Relaxed structures from a DFT study of As on N's site at the perfect basal screw dislocation in GaN (P63mc)

They can include metastable forms and reference structures, such as a clean host or a free molecule. Learned potentials proposed many of the starting structures, and made any amorphous part.

The defect in the dipole's cell (AsGa288N287, charge +1, net moment 1 μB), relaxed in r2SCAN:
576
Lattice="16.6421 -15.5336 1.5917 16.5744 15.5336 -1.592 0 0 12.7345" pbc="T T T"
N 23.266 7.463 -0.752
Ga 10.367 8.073 -0.605
Ga 21.428 8.1 -0.56
N 21.423 4.901 -0.466
N 12.207 7.446 -0.465
N 21.434 10.047 -0.518
Ga 12.211 10.666 -0.464
Ga 12.219 5.495 -0.414
Ga 17.737 5.51 -0.351
N 17.739 7.458 -0.429
Ga 15.898 8.09 -0.405
N 15.901 10.039 -0.396
Ga 17.74 10.68 -0.405
N 15.904 4.863 -0.325
N 17.735 12.63 -0.323
Ga 15.899 13.264 -0.287
N 12.203 2.261 -0.187
N 17.722 2.272 -0.165
Ga 15.888 2.915 -0.158
N 15.928 -0.318 0.143
Ga 17.753 0.328 0.124
Ga 23.088 0.493 0.065
N 21.367 -0.314 0.177
Ga 12.236 0.317 0.179
N 3.86 2.273 0.213
Ga 29.756 2.92 0.18
Ga 15.925 -2.268 0.309
N 26.023 2.281 0.294
N 12.244 -2.913 0.386
N 17.768 -2.9 0.352
N 10.427 -0.322 0.373
Ga 10.41 -2.265 0.522
Ga 21.454 -2.267 0.455
N 10.403 -5.485 0.628
Ga 7.609 2.9 0.568
N 7.611 4.85 0.625
Ga 26.068 5.542 0.559
Ga 23.3 -4.875 0.699
N 23.287 -2.912 0.705
Ga 24.246 2.996 0.785
N 24.236 4.925 0.846
Ga 24.202 8.103 0.826
Ga 6.699 -4.843 0.908
N 6.689 -2.891 0.949
N 27.012 -5.505 0.979
Ga 9.442 5.482 0.976
N 9.43 7.437 0.972
Ga 27.017 -2.261 1.121
Ga 20.492 5.531 1.134
N 20.499 7.472 1.051
Ga 13.135 8.083 1.133
N 13.138 10.034 1.129
Ga 20.504 10.683 1.094
N 28.848 -2.917 1.234
Ga 4.854 -2.271 1.165
N 9.391 2.247 1.245
N 13.146 4.857 1.199
N 18.664 4.872 1.245
N 14.975 7.452 1.187
Ga 18.658 8.101 1.155
N 18.664 10.048 1.177
Ga 14.977 10.674 1.198
N 27.067 -0.311 1.273
Ga 6.643 0.349 1.315
N 20.472 2.273 1.314
Ga 14.979 5.502 1.254
N 14.974 12.625 1.289
Ga 18.66 13.267 1.276
N 4.838 -0.321 1.39
Ga 28.889 0.323 1.423
N 14.963 2.269 1.448
Ga 13.13 2.91 1.394
Ga 18.641 2.921 1.401
N 32.541 -0.319 1.47
Ga 1.154 0.327 1.486
N 15.008 -13.263 1.723
Ga 14.991 0.323 1.711
Ga 18.68 -12.614 1.756
N 13.171 -0.322 1.786
N 18.704 -0.308 1.753
Ga 20.536 0.348 1.79
N 28.825 2.272 1.764
Ga 4.794 2.923 1.846
N 18.694 -10.663 1.916
Ga 15.017 -10.027 1.913
N 15.005 -2.908 1.913
Ga 18.694 -2.261 1.936
Ga 27.014 2.964 1.88
N 13.18 -10.668 1.962
Ga 20.531 -10.027 2.009
N 15.006 -8.078 1.99
Ga 13.169 -7.438 2.044
Ga 18.692 -7.438 2.019
N 18.699 -5.484 2.016
Ga 15.005 -4.856 1.995
Ga 13.166 -2.269 1.952
Ga 9.442 0.318 1.956
N 6.588 2.241 2.031
N 20.528 -8.078 2.114
N 13.168 -5.492 2.064
Ga 20.537 -4.847 2.107
N 20.543 -2.881 2.067
N 27.002 4.894 2.114
N 9.472 -8.053 2.195
Ga 9.471 -4.846 2.235
N 9.462 -2.899 2.154
As 24.101 0.074 2.214
Ga 6.661 5.482 2.207
Ga 24.234 -7.46 2.33
N 24.237 -5.496 2.321
Ga 24.202 -2.374 2.361
N 23.263 2.523 2.449
N 23.27 7.465 2.437
N 7.633 -5.482 2.477
Ga 7.638 -2.254 2.533
Ga 23.28 5.517 2.474
Ga 26.084 -4.877 2.56
N 10.387 4.847 2.605
Ga 10.369 8.067 2.577
Ga 21.432 8.102 2.629
N 26.064 -2.912 2.671
N 21.433 4.901 2.721
N 12.209 7.444 2.718
N 21.435 10.05 2.668
Ga 12.215 10.664 2.717
N 3.922 -2.901 2.756
Ga 29.782 -2.272 2.848
N 7.686 -0.312 2.753
Ga 10.375 2.903 2.835
Ga 21.402 2.956 2.835
Ga 12.219 5.494 2.769
Ga 17.734 5.513 2.83
N 17.737 7.46 2.754
Ga 15.897 8.091 2.778
N 15.9 10.04 2.786
Ga 17.739 10.681 2.78
N 15.902 4.866 2.858
N 17.735 12.63 2.86
Ga 15.899 13.264 2.896
N 29.789 -0.319 3.019
Ga 3.903 0.338 3.032
Ga 26.281 0.453 2.955
N 12.201 2.261 2.996
N 17.711 2.274 3.015
Ga 15.88 2.917 3.022
N 2.079 -0.317 3.052
Ga 31.621 0.323 3.079
N 17.759 -13.261 3.325
Ga 15.93 -12.617 3.331
N 15.92 -0.319 3.321
Ga 17.739 0.332 3.298
Ga 12.235 0.317 3.361
N 3.86 2.273 3.397
Ga 29.753 2.919 3.371
N 15.935 -10.668 3.494
Ga 17.772 -10.026 3.513
N 17.765 -2.904 3.528
Ga 15.923 -2.269 3.49
N 21.434 -0.3 3.54
N 26.114 2.352 3.522
N 21.461 -10.659 3.603
Ga 12.266 -10.014 3.576
N 12.244 -8.069 3.643
N 17.767 -8.076 3.601
Ga 15.928 -7.442 3.584
N 15.929 -5.492 3.589
Ga 17.766 -4.857 3.596
N 12.244 -2.912 3.569
N 10.426 -0.322 3.557
Ga 21.457 -7.457 3.722
N 21.458 -5.502 3.714
Ga 12.243 -4.857 3.662
Ga 10.409 -2.266 3.707
Ga 21.459 -2.257 3.68
Ga 10.406 -7.427 3.778
N 10.404 -5.482 3.815
Ga 7.607 2.899 3.751
N 7.611 4.849 3.808
Ga 26.083 5.528 3.758
N 23.298 -8.094 3.899
Ga 23.296 -4.897 3.908
N 23.282 -2.941 3.95
Ga 24.304 2.994 3.964
Ga 24.205 8.093 4.015
Ga 6.7 -4.843 4.095
N 6.689 -2.89 4.134
N 24.247 4.916 4.052
N 27.017 -5.513 4.157
Ga 9.444 5.478 4.16
N 9.434 7.431 4.156
N 20.5 7.464 4.236
Ga 4.854 -2.27 4.349
Ga 27.024 -2.275 4.302
Ga 23.129 0.448 4.343
Ga 20.494 5.521 4.319
Ga 13.136 8.081 4.316
Ga 18.659 8.097 4.339
N 13.14 10.031 4.312
Ga 20.504 10.681 4.278
N 28.855 -2.918 4.414
N 9.391 2.247 4.428
N 13.146 4.856 4.382
N 18.659 4.879 4.427
Ga 14.978 5.503 4.438
N 14.976 7.452 4.371
N 18.664 10.045 4.361
Ga 14.979 10.671 4.382
N 27.08 -0.321 4.514
Ga 6.643 0.349 4.498
N 20.436 2.272 4.481
N 14.979 12.62 4.473
Ga 18.66 13.266 4.461
N 4.838 -0.321 4.574
Ga 28.901 0.322 4.65
N 14.963 2.269 4.632
Ga 13.129 2.909 4.578
Ga 18.619 2.936 4.579
N 32.54 -0.319 4.654
Ga 1.154 0.327 4.67
N 15.007 -13.262 4.908
Ga 18.68 -12.615 4.939
N 18.629 -0.328 4.948
Ga 14.988 0.322 4.893
N 13.168 -0.323 4.969
Ga 20.403 0.351 4.984
N 28.843 2.266 4.966
Ga 4.793 2.921 5.029
N 18.693 -10.664 5.1
Ga 15.016 -10.029 5.099
N 15.003 -2.909 5.095
Ga 13.164 -2.271 5.136
Ga 18.67 -2.282 5.122
Ga 9.441 0.318 5.139
Ga 27.032 2.94 5.121
N 13.176 -10.668 5.151
Ga 20.53 -10.029 5.194
N 15.006 -8.08 5.175
Ga 13.168 -7.439 5.232
Ga 18.687 -7.446 5.204
N 13.167 -5.493 5.249
N 18.687 -5.494 5.2
Ga 15.004 -4.858 5.179
N 20.511 -2.916 5.249
N 6.588 2.24 5.215
N 20.527 -8.08 5.299
Ga 20.525 -4.873 5.288
N 9.461 -2.902 5.339
N 27.002 4.872 5.327
N 9.475 -8.065 5.382
Ga 9.471 -4.851 5.423
Ga 6.661 5.478 5.393
Ga 24.238 -7.472 5.517
N 24.248 -5.514 5.513
Ga 24.277 -2.368 5.547
N 23.198 2.18 5.523
N 24.343 -0.429 5.59
N 23.269 7.443 5.626
N 7.633 -5.489 5.663
Ga 26.098 -4.897 5.747
Ga 7.638 -2.255 5.717
Ga 23.274 5.495 5.664
N 10.387 4.846 5.79
Ga 10.371 8.059 5.764
Ga 21.432 8.094 5.813
N 3.922 -2.902 5.941
N 26.103 -2.948 5.857
N 7.685 -0.313 5.937
N 21.437 4.864 5.897
N 12.212 7.441 5.902
N 17.737 7.458 5.939
N 21.436 10.043 5.851
Ga 12.219 10.655 5.904
Ga 29.786 -2.281 6.036
Ga 10.374 2.902 6.019
Ga 21.41 2.919 5.989
N 15.901 4.865 6.042
Ga 12.22 5.491 5.953
Ga 17.734 5.512 6.017
Ga 15.897 8.09 5.963
N 15.901 10.039 5.971
Ga 17.74 10.678 5.964
N 17.737 12.627 6.045
Ga 26.106 0.3 6.111
Ga 15.9 13.261 6.082
N 2.079 -0.318 6.236
N 29.804 -0.332 6.219
Ga 3.903 0.337 6.216
N 12.201 2.26 6.18
N 17.711 2.273 6.201
Ga 15.879 2.918 6.209
Ga 31.628 0.319 6.27
N 17.759 -13.261 6.509
Ga 15.93 -12.62 6.517
N 15.902 -0.322 6.512
Ga 12.232 0.316 6.545
Ga 17.713 0.332 6.502
N 21.472 -0.352 6.638
N 3.86 2.272 6.581
Ga 29.762 2.914 6.567
N 15.934 -10.67 6.679
Ga 17.771 -10.03 6.698
N 17.753 -2.911 6.718
Ga 15.914 -2.272 6.677
N 10.424 -0.324 6.74
N 26.018 2.224 6.677
N 21.46 -10.662 6.787
Ga 12.264 -10.022 6.771
N 12.241 -8.077 6.83
N 17.765 -8.08 6.787
Ga 15.926 -7.445 6.769
N 15.925 -5.496 6.774
Ga 12.24 -4.862 6.847
Ga 17.761 -4.863 6.784
N 12.241 -2.917 6.753
Ga 21.438 -2.33 6.845
Ga 21.459 -7.46 6.907
N 21.46 -5.505 6.898
Ga 10.408 -2.266 6.89
Ga 7.608 2.898 6.936
Ga 26.039 5.478 6.945
Ga 10.399 -7.444 6.971
N 10.401 -5.495 7.003
N 7.612 4.847 6.993
N 23.299 -8.101 7.085
Ga 23.302 -4.898 7.088
N 23.289 -2.938 7.116
Ga 23.298 0.017 7.087
Ga 24.198 2.807 7.129
N 24.198 4.769 7.22
Ga 24.199 8.09 7.199
N 27.023 -5.525 7.349
Ga 6.699 -4.845 7.278
N 6.689 -2.893 7.318
Ga 9.444 5.477 7.346
N 9.434 7.43 7.343
N 20.502 7.45 7.416
Ga 4.854 -2.272 7.533
Ga 27.035 -2.297 7.495
Ga 20.5 5.502 7.497
Ga 13.136 8.078 7.502
Ga 18.662 8.092 7.522
N 13.141 10.027 7.5
N 18.666 10.041 7.545
Ga 20.505 10.678 7.462
N 28.865 -2.93 7.602
N 9.392 2.246 7.613
N 13.145 4.856 7.567
N 18.664 4.869 7.609
Ga 14.978 5.501 7.622
N 14.976 7.45 7.555
Ga 14.979 10.67 7.567
Ga 18.661 13.264 7.644
N 27.057 -0.347 7.676
Ga 6.644 0.348 7.682
N 20.472 2.257 7.654
N 14.978 12.62 7.659
N 4.839 -0.322 7.758
N 32.545 -0.324 7.842
Ga 28.87 0.312 7.82
N 14.96 2.269 7.816
Ga 13.127 2.91 7.762
Ga 18.643 2.923 7.758
Ga 1.156 0.325 7.856
N 15.014 -13.266 8.098
Ga 18.681 -12.616 8.124
N 18.671 -0.323 8.106
Ga 14.976 0.322 8.081
Ga 20.483 0.336 8.134
N 28.809 2.26 8.137
N 13.16 -0.325 8.154
Ga 4.794 2.921 8.213
N 13.181 -10.674 8.34
N 18.694 -10.665 8.284
Ga 15.017 -10.031 8.286
N 14.998 -2.913 8.282
Ga 13.16 -2.273 8.321
Ga 18.674 -2.277 8.301
Ga 9.443 0.317 8.324
Ga 26.976 2.899 8.282
Ga 20.531 -10.03 8.378
N 15.005 -8.082 8.36
Ga 13.166 -7.445 8.418
Ga 18.687 -7.449 8.388
N 13.165 -5.499 8.434
N 18.687 -5.499 8.384
Ga 15.001 -4.861 8.364
N 20.511 -2.923 8.434
N 6.589 2.239 8.399
N 20.528 -8.082 8.483
Ga 20.525 -4.879 8.477
N 9.461 -2.903 8.523
N 26.983 4.842 8.498
N 9.455 -8.102 8.569
Ga 9.469 -4.851 8.605
N 24.346 -0.442 8.619
Ga 6.661 5.478 8.576
Ga 24.238 -7.472 8.701
N 24.247 -5.514 8.696
Ga 24.274 -2.379 8.738
N 7.632 -5.493 8.846
Ga 23.269 5.467 8.835
N 23.271 7.424 8.8
Ga 26.097 -4.903 8.934
Ga 7.638 -2.255 8.901
N 23.19 2.152 8.924
N 26.101 -2.955 9.046
N 10.388 4.845 8.976
Ga 10.369 8.065 8.952
Ga 21.434 8.086 8.991
N 21.438 10.037 9.033
N 3.923 -2.905 9.124
N 7.687 -0.314 9.12
N 21.43 4.855 9.084
Ga 12.22 5.492 9.138
N 12.211 7.442 9.088
N 17.738 7.455 9.12
Ga 15.898 8.089 9.146
Ga 12.216 10.657 9.089
Ga 17.74 10.677 9.147
Ga 29.786 -2.28 9.22
Ga 10.376 2.901 9.204
Ga 21.404 2.906 9.207
N 15.902 4.864 9.225
Ga 17.735 5.508 9.197
N 15.901 10.038 9.155
N 17.736 12.627 9.228
Ga 26.096 0.291 9.277
Ga 15.9 13.262 9.265
N 2.083 -0.32 9.42
N 29.793 -0.329 9.392
Ga 3.905 0.337 9.399
Ga 31.619 0.319 9.449
N 12.202 2.261 9.366
N 17.717 2.271 9.375
Ga 15.884 2.916 9.388
N 17.762 -13.263 9.695
Ga 15.935 -12.62 9.703
N 15.908 -0.322 9.685
Ga 12.234 0.317 9.732
Ga 17.724 0.327 9.661
Ga 29.748 2.912 9.736
N 21.44 -0.335 9.778
N 3.862 2.272 9.765
N 15.937 -10.671 9.864
Ga 12.247 -10.034 9.947
Ga 17.773 -10.029 9.883
N 12.241 -2.917 9.939
N 17.755 -2.911 9.896
Ga 15.916 -2.272 9.858
N 10.425 -0.323 9.925
Ga 23.247 0.317 9.938
N 26.011 2.229 9.865
N 21.461 -10.661 9.971
N 12.233 -8.086 10.011
N 17.766 -8.08 9.972
Ga 15.927 -7.445 9.953
N 15.925 -5.496 9.957
Ga 12.239 -4.863 10.03
Ga 17.762 -4.862 9.965
Ga 21.452 -2.295 10.019
Ga 21.459 -7.46 10.092
Ga 10.394 -7.448 10.145
N 21.461 -5.507 10.082
Ga 10.409 -2.266 10.075
Ga 7.609 2.899 10.12
Ga 26.052 5.503 10.123
N 10.4 -5.499 10.181
N 7.612 4.848 10.177
N 23.299 -8.101 10.269
Ga 23.3 -4.89 10.27
N 23.281 -2.937 10.287
Ga 24.221 2.915 10.366
N 24.216 4.849 10.414
Ga 24.2 8.092 10.373
N 27.019 -5.517 10.541
Ga 6.699 -4.844 10.46
N 6.689 -2.893 10.501
Ga 9.444 5.478 10.529
N 9.432 7.431 10.527
N 20.5 7.459 10.596
Ga 20.504 10.679 10.642
Ga 4.854 -2.271 10.716
Ga 27.032 -2.286 10.679
Ga 20.492 5.515 10.674
N 14.976 7.45 10.739
Ga 13.136 8.081 10.686
Ga 18.66 8.095 10.704
N 13.14 10.031 10.685
N 18.665 10.043 10.728
N 28.86 -2.927 10.787
N 9.391 2.246 10.797
N 13.147 4.856 10.752
N 18.659 4.872 10.792
Ga 14.98 5.501 10.806
Ga 14.978 10.672 10.75
N 14.977 12.621 10.842
Ga 18.66 13.266 10.827
N 4.839 -0.321 10.942
N 27.05 -0.337 10.851
Ga 6.644 0.349 10.866
N 20.449 2.268 10.855
Ga 13.133 2.909 10.946
Ga 18.628 2.926 10.943
N 32.546 -0.322 11.019
Ga 1.157 0.326 11.036
Ga 28.865 0.315 10.996
N 14.968 2.269 11
N 15.004 -13.265 11.275
Ga 18.683 -12.614 11.308
N 13.173 -0.322 11.338
N 18.642 -0.326 11.275
Ga 14.994 0.321 11.265
Ga 20.437 0.339 11.279
N 28.817 2.264 11.318
Ga 4.795 2.923 11.397
Ga 26.996 2.921 11.448
N 13.176 -10.674 11.515
N 18.696 -10.664 11.469
Ga 15.013 -10.03 11.465
N 15.004 -8.081 11.542
Ga 15.004 -4.858 11.547
N 15.005 -2.909 11.467
Ga 13.166 -2.271 11.504
Ga 18.676 -2.276 11.479
Ga 9.443 0.318 11.508
Ga 20.532 -10.027 11.562
Ga 13.165 -7.444 11.596
Ga 18.689 -7.443 11.571
N 13.167 -5.497 11.616
N 18.689 -5.492 11.567
N 20.516 -2.911 11.606
N 24.297 -0.324 11.609
N 6.589 2.24 11.583
N 20.528 -8.078 11.668
Ga 20.527 -4.865 11.655
N 9.461 -2.902 11.705
N 26.996 4.864 11.672
N 9.463 -8.084 11.75
Ga 9.469 -4.85 11.784
Ga 6.661 5.482 11.76
Ga 24.238 -7.468 11.883
N 24.246 -5.512 11.873
Ga 24.244 -2.268 11.871
N 7.633 -5.491 12.025
Ga 23.265 5.519 12.019
Ga 26.081 -4.869 12.113
Ga 7.639 -2.254 12.084
N 23.177 2.313 12.075
N 26.067 -2.91 12.224
N 10.388 4.846 12.159
N 3.922 -2.904 12.306
N 7.687 -0.313 12.304
Ga 29.784 -2.278 12.403
Ga 26.058 0.342 12.431
Ga 10.376 2.903 12.387
Ga 21.374 2.968 12.389
N 2.08 -0.318 12.603
N 29.805 -0.327 12.561
Ga 3.904 0.338 12.583
Ga 31.627 0.322 12.626
N 17.759 -13.261 12.876
Ga 15.931 -12.618 12.88
N 15.936 -10.669 13.044
Ga 12.256 -10.024 13.127
Ga 17.772 -10.026 13.065
Ga 15.928 -7.441 13.134
N 15.931 -5.491 13.141
N 21.462 -10.66 13.154
N 12.239 -8.076 13.194
N 17.767 -8.075 13.156
Ga 12.243 -4.857 13.211
Ga 17.767 -4.853 13.15
Ga 21.459 -7.45 13.275
Ga 10.402 -7.43 13.324
N 21.461 -5.493 13.265
N 23.298 -8.095 13.452
